Computed values

Al₃RuSc₂ in P6₃/mmc, cadmium on the aluminum site, x_Cd = 16.7% | HSE (remark: doubtful: the average over energy may be far from the value at the Fermi level itself, and can even change the other way) | density of states within about 0.4 eV of the Fermi level: 0.454 states/eV per atom
FeMnCaSi₂ in I4̄m2 | optB86b-vdW | density of states within about 0.2 eV of the Fermi level: 0.599 states/eV per atom | spin polarisation near the Fermi level: -23.77 % | largest spin moment on one atom: 2.091 μB
Ti₂SiGe₃ in C222, gallium on the silicon site, 1 in every 6 substituted | r²SCAN | lattice constant a: 4.983 Å | lattice constant b: 8.535 Å | lattice constant c: 8.719 Å | mean distance from the doped site to its 10 nearest neighbours: 2.773 Å | change in volume per atom: 0.639 %
Ga₂VO₄ in Imma | GGA-PBEsol | density of states within about 0.4 eV of the Fermi level: 0.360 states/eV per atom | largest spin moment on one atom: 1.937 μB